Computed values

WMoO6 (space group Pmma) / HSE / calculated direct band gap: 1.205 eV
indium gallium aluminum arsenide (In2GaAlAs4) (space group #25), -2.4% equibiaxial strain in (100), other strain components zero / GGA-PBEsol / hole eff. mass (directional harmonic avg.): 0.088 m₀ / elastic strain energy: 15.28 meV atom⁻¹ / mean in-plane normal stress in the tension-positive convention: -4.055 GPa
Co-Ni compound Co3Ni (space group #10) / PET-OMat-S (machine-learned potential) / formation energy: 0.0 eV/atom
Mn-Co-Pt-Ni compound MnCoPtNi5 (space group #71) / AM05 / net spin moment: 1.1 Bohr magnetons per atom
Ag-In-Bi compound Ag4InBi (space group #187), under 8 GPa pressure / rSCAN / volume: 19 A^3/atom
indium gallium aluminum phosphide (In3GaAlP5) (space group #160) / r²SCAN / hole eff. mass (directional harmonic avg.): 0.231 m₀
Zr2Ir (space group I4/mcm), +1% biaxial strain in the (001) plane, other dimensions held / r²SCAN / calculated energy gap: 0.0 eV [experimental value: unstrained Zr2Ir (I4/mcm): band gap = 0 eV (a metal, no gap)]
WMoSe4 (space group P-6m2), -2.25% uniaxial strain along [0001], other dimensions held / PBE+D3(BJ) / elastic strain energy: 2.607 meV atom⁻¹ / stress along the uniaxial loading direction (positive for tension): -1.862 GPa